Calculated properties

compound, symmetry, case, method, result, experimental value
spinel LiRh2O4, -, -, r2SCAN, average volume per atom 10.9 Å^3/atom, -
Be3B2O6, "R3, rhombohedral", -, r2SCAN, heat of formation -2.75 eV per atom, "Be3B2O6 (phase not stated): formation enthalpy = -3104 kJ/mol (single crystal, 298 K, reaction calorimetry)"
Ca3EuN2H2, Pm, -, r2SCAN, crystallographic density Dx 3.84 g/cm³; formation energy with respect to competing phases 11 meV/atom; cohesive energy 3.77 eV per atom, -
CsInSnTe4, "I-4, tetragonal", -, r²SCAN+rVV10, average volume per atom 41.0 Å^3/atom, -
calcium manganite (CaMnO3), "R-3, rhombohedral", -, r²SCAN+U, magnetic moment 0.00 μB per atom, -
YCuTe2, "P2/m, monoclinic", -, HSE06, calculated minimum direct energy gap 1.21 eV, -
MnFeCo4Si2, "P4/mmm, tetragonal", -, r2SCAN, magnetic moment 1.38 μB per atom, "Co2Fe0.5Mn0.5Si (alloy, Heusler, Fm-3m): saturation moment per atom = 1.38 μB (epitaxial film, low temperature, SQUID magnetometry)"
PbFeF6, "R-3, rhombohedral", -, r²SCAN+U, average volume per atom 15.1 Å^3/atom, -
CsAgBr3, "Cmc21, orthorhombic", -, r2SCAN, heat of formation -1.08 eV per atom, -
SrTi2O4, "Cmcm, orthorhombic", -, r²SCAN+U, average volume per atom 11.8 Å^3/atom, -
Zr3Pt4Sb4, P-43m, -, r²SCAN with spin-orbit coupling, "r2SCAN spin splitting at the valence band maximum 8 meV; spin splitting at the bottom of the conduction band with the r2SCAN meta-GGA 0.000 meV; Rashba coupling strength αR at the bottom of the conduction band in r2SCAN 0.00 eV Å; ΔE_valley (VBM, r2SCAN) 0.000 meV", -
AgBiO2, "P21/m, monoclinic", -, r2SCAN, average volume per atom 18.2 Å^3/atom, -
strontium tetraphosphate (Sr3P4O13), "P1, triclinic", -, DD-r²SCANH with spin-orbit coupling, calculated energy gap 9.42 eV, -
W2NiC2, "I4/mmm, tetragonal", -, r2SCAN, modulus of rigidity (G) 132 GPa; E 342 GPa, -
Na2CuMgF7, "Imma, orthorhombic", -, r2SCAN, calculated energy gap 1.49 eV, -
Mn3TeS2, "Cmcm, orthorhombic", -, r2SCAN, heat of formation -0.86 eV per atom, -
FeNbCl6, "C2, monoclinic", -, r²SCAN+U, crystallographic density Dx 2.83 g/cm³; formation energy with respect to competing phases 30 meV/atom, -
Cs2Ni3Se4, "Fmmm, orthorhombic", -, r²SCAN+rVV10, heat of formation -0.78 eV per atom, -
Cs2Se2, "Pbam, orthorhombic", "gap: HSE06, wavelength: 480, thickness: 500", "r²SCAN+rVV10 with independent particles and HSE06's gap, at long wavelengths", static refractive index in the independent-particle approximation 2.07; zero-frequency birefringence at the independent-particle level 0.231, -
vanadium(II) chloride (VCl2), "Pnn2, orthorhombic", -, r²SCAN+U+rVV10, heat of formation -1.56 eV per atom, VCl2 (P-3m1): formation enthalpy = -452 kJ/mol (298 K)
NaAlC, "F-43m, cubic", -, r2SCAN, heat of formation 0.57 eV per atom, -
Li6Mn5O8, "C2, monoclinic", -, r2SCAN, heat of formation -1.93 eV per atom, -
rocksalt magnesium selenide, -, -, PBE, average volume per atom 20.9 Å^3/atom, -
WAl4, Cm, -, r2SCAN, heat of formation -0.15 eV per atom, -